| compound | case | functional | remark | electric quadrupole coupling constant C_Q of the O-17 nucleus [MHz] |
|---|---|---|---|---|
| amorphous form of InGaZnO4 | O atom (bonded to 2 In and 2 Ga at 1.96 to 2.34 Å), pristine, quenched model 5 | HSE06 on r2SCAN geometries | such values missed their lab check; a learned potential made the glass | 2.85 |